DFT results

crystal	space group	system	functional	remark	result	observed
Ge5SiTa3	No. 5	(001) surface, 20.3 Å film	DFT-PBEsol	-	theoretical band gap 0.00 eV	-
Co3Ge2SiTi3	No. 143	neutral germanium-site vacancy (VGe) (next to 6 Co and 3 Ti), 27-atom cell, from the pure elements	DFT-PBE	doubtful: it includes the strain energy of another functional's geometry	formation energy 2.16 eV	-
Al3As6B2Ga	No. 8	neutral boron-site vacancy (VB) (site 2 of 2), 36-atom cell	DFT-PBE	-	mean outward shift of the defect site's first shell of neighbours 0.002 Å; largest shift of a host atom 0.473 Å	-
GeN4Si2	No. 11	selenium incorporated on the nitrogen sublattice (SeN) (site 3 of 4), 1 in 16	DFT-r2SCAN	-	net spin moment of the cell 1 μB; largest spin moment on one atom 0.273 μB	-
Ga2NP	No. 160	oxygen incorporated on the nitrogen sublattice (ON), 1 in 7	DFT (LDA)	-	density of states within about 0.4 eV of the Fermi level 0.106 states/eV per atom	-
Ga2N5Sc3	No. 12	-	PET-OMAD-S+D3(BJ) (machine-learned potential)	-	formation energy -1.42 eV/atom	-
O4VW	No. 31	-	DFT-PBEsol	-	volume 10.4 Å³/atom	-
wurtzite indium(III) nitride	No. 186	zinc incorporated on the indium sublattice (ZnIn), 1 in 18	SevenNet-l3i5 (machine-learned potential)	-	substitution energy 0.78 eV	-
Ga3Al3As3Sb2P	P31m	-	DFT-PBEsol	-	volume 24.1 Å³/atom	-
Lu2N5Sc3	No. 71	-	DFT-PBE	-	bulk modulus 197 GPa	-
WC-type NbN	P-6m2	(11-20) surface, 7.3 Å film	DFT-PBEsol	-	work function 4.12 eV	NbN (phase not stated): work function = 3.92 eV
YAlInN3	P3m1	(11-20) surface, 4.8 Å film	DFT-r2SCAN	-	ionization potential 3.81 eV	-
NiCuAl	Imm2	(100) surface, 6.9 Å film	DFT-PBEsol	-	density of states within about 0.2 eV of the Fermi level 0.579 states/eV per atom	-
IrSi2Ti	No. 11	(010) surface, 4.0 Å film	DFT-PBEsol	-	surface energy 1.68 J/m2	-
VAl	P4/mmm	(110) surface, 15.1 Å film	SCAN	-	density of states within about 0.2 eV of the Fermi level 0.591 states/eV per atom	-
yttrium orthoaluminate (YAlO3)	No. 167	-	HSEsol	-	theoretical band gap 6.70 eV	-
C3Ta2V	-	(001)-oriented film, about 14 Å thick ({110} on the underlying cubic axes), with Hf for the outermost Ta	DFT-PBE	-	density of states within about 0.2 eV of the Fermi level 0.470 states/eV per atom	-
1T-SSeSn	-	2D slab, 3 layers	PBE+D3(BJ)	-	cleavage energy 0.36 J/m2	-
BCa2Si3	No. 155	-	PET-MAD-S 1.6 (machine-learned potential)	-	elastic constant C44 36.05 GPa; highest zone-centre vibration of the computed cell 627.1 cm⁻¹	-
D022 titanium trialuminide	No. 139	(100) surface, 7.7 Å film	MEAM (force field)	-	surface energy 1.50 J/m2	-
BrClCu	No. 8	2D slab, 1 layer	DFT (LDA)	doubtful	work function 6.52 eV	-
LaMn2Si2	I4/mmm	(101) surface, 7.4 Å film	DFT-PBE	-	magnetic moment 0.89 μB/atom	-
LaSe3Y2	No. 71	-	PET-OMAD-S (machine-learned potential)	-	formation energy -1.85 eV/atom	-
GeSi2	No. 12	(001) surface, 13.5 Å film, hydrogen-capped	HSE06@PBE	-	ionization potential 4.80 eV	-
MoSiC2	P63mc	(11-20) surface, 7.8 Å film	MACE-MPA-0 (machine-learned potential)	-	surface energy 2.13 J/m2	-
I4Sb	No. 74	germanium incorporated on the antimony sublattice (GeSb), 1 in 6	DFT (LDA)	-	substitution energy 0.20 eV	-
MoSe4W	No. 187	-	PBE+D3(BJ)	-	lattice constant a 3.277 Å; lattice constant c 12.75 Å	-
Co3Fe2	No. 139	(001) surface, 7.1 Å film	DFT-PBEsol	-	density of states within about 0.2 eV of the Fermi level 0.732 states/eV per atom; spin polarisation near the Fermi level -58.76 %; largest spin moment on one atom 2.653 μB	-
Al3C3Zn	No. 160	-	DFT-PBE	doubtful	density of states within about 0.4 eV of the Fermi level 0.384 states/eV per atom	-
GaMg2Ni3	No. 166	neutral gallium-site vacancy (VGa), 24-atom cell, from the pure elements	vdW-DF-cx	doubtful: it includes the strain energy of another functional's geometry	formation energy 2.71 eV	-
CHf2N2Ti	No. 44	(010) surface, 6.8 Å film	MACE-MPA-0 (machine-learned potential)	-	surface energy 1.59 J/m2	-
BeMgO2	No. 156	-	DFT-PBEsol	-	lattice constant a 3.006 Å; lattice constant c 4.817 Å; density 2.877 g/cm³; mean distance to the nearest neighbour 1.718 Å; shortest distance between two atoms 1.588 Å	-